Compound	Space group	Functional	Result
ZrTiMoO6	Pc	r2SCAN+U	u_rms(Mo) along a at 298 K 0.059 Å; √⟨u_b²⟩ of Mo at 298 K 0.059 Å; u_rms of Mo along c at 298 K 0.056 Å; u_rms(O) along a at 298 K 0.078 Å; √⟨u_b²⟩ of O at 298 K 0.078 Å; u_rms of O along c at 298 K 0.071 Å
YPd₂Ga	Pnma	r²SCAN	u_rms(Y) along a at 298 K 0.089 Å; √⟨u_b²⟩ of Y at 298 K 0.115 Å; u_rms of Y along c at 298 K 0.085 Å; u_rms(Pd) along a at 298 K 0.097 Å; √⟨u_b²⟩ of Pd at 298 K 0.080 Å; u_rms of Pd along c at 298 K 0.107 Å